AMSET (on r2SCAN's bands) run on Ga2AlN3 (Cmc21), wavelength: 266, thickness: 1000, diameter: 30, bias: 2, gap: HSE06, bands: semilocal finished: electron mobility in the photodiode = 1083.5 cm²/Vs, photodiode hole mobility μh = 76.9 cm²/Vs